When Sc4GaGeN2 in P-6m2 is calculated with DFT-r2SCAN, the average partial charge on scandium by Bader partitioning is 1.63 e, the average partial charge on gallium by Bader partitioning is -1.27 e, the average partial charge on germanium by Bader partitioning is -1.26 e and the average partial charge on nitrogen by Bader partitioning is -1.99 e. We ran DFT-r2SCAN on La2(HPO3)3·2H2O in P-1 and found that its average partial charge on lanthanum by Bader partitioning is 2.34 e, its average partial charge on hydrogen by Bader partitioning is 0.10 e, its average partial charge on phosphorus by Bader partitioning is 3.67 e and its average partial charge on oxygen by Bader partitioning is -1.49 e. We ran r2SCAN+rVV10 on C12H16N2O5 in P-1 and found that its average partial charge on carbon by Bader partitioning is 0.53 e, its average partial charge on hydrogen by Bader partitioning is 0.17 e, its average partial charge on oxygen by Bader partitioning is -1.26 e and its average partial charge on nitrogen by Bader partitioning is -1.37 e. We ran DFT-r2SCAN on K2AgGaF6 in Fm-3m and found that its average partial charge on potassium by Bader partitioning is 0.91 e, its average partial charge on silver by Bader partitioning is 0.80 e, its average partial charge on gallium by Bader partitioning is 2.18 e and its average partial charge on fluorine by Bader partitioning is -0.80 e. When Y2ScCu in Pnma is calculated with DFT-r2SCAN, the average partial charge on copper by Bader partitioning is -2.72 e. We ran DFT-r2SCAN on Mg4In2Bi in I-42d and found that its average partial charge on magnesium by Bader partitioning is 1.40 e, its average partial charge on indium by Bader partitioning is -1.80 e and its average partial charge on bismuth by Bader partitioning is -2.01 e. When CaLaAgFeO6 in P1 is calculated with r2SCAN+U, the average partial charge on silver by Bader partitioning is 1.16 e, the average partial charge on calcium by Bader partitioning is 1.62 e, the average partial charge on lanthanum by Bader partitioning is 2.18 e, the average partial charge on iron by Bader partitioning is 1.95 e and the average partial charge on oxygen by Bader partitioning is -1.15 e. When Na2PdRh2Se6 in C2/m is calculated with DFT-r2SCAN, the average partial charge on sodium by Bader partitioning is 0.86 e, the average partial charge on palladium by Bader partitioning is 0.34 e, the average partial charge on rhodium by Bader partitioning is 0.38 e and the average partial charge on selenium by Bader partitioning is -0.47 e.